{"formula": "Al0.25Ga0.75As grown pseudomorphically on GaAs(001)", "case": "interstitial H (charge +1; 5.6 Å into the Al0.25Ga0.75As from the interface; nearest its centre are H at 0.0 Å, As at 1.5 Å and Ga at 1.9 Å) in a stack", "xc": "PBEsol on HSE06 geometries", "remark": "atoms' shifts narrowly missed their lab check; one small model of the interface; the alloy is an ordered stand-in", "initial-state As 3d BE with the defect minus that without it, for one atom 3.3 Å from the defect center [eV]": 0.36, "mean defect-induced chemical shift of the arsenic 3d binding energy (initial state, 6 atoms at 4.2 Å from the defect centre) [eV]": 0.22, "initial-state Ga 2p BE with the defect minus that without it, for one atom 4.2 Å from the defect center [eV]": 0.24, "initial-state Al 2p BE with the defect minus that without it, for one atom 4.2 Å from the defect center [eV]": 0.24}